DFT results

[r2SCAN+rVV10] C2/c Nb2O5(100) on monolayer MoS2 (remark: it rests on a soft mode; an idealized interface; this method failed its lab check): relaxed-ion inverse interface capacitance = 8.0 m²/F, excess equivalent oxide thickness Δteq with ions relaxed in the field = 2.8 angstrom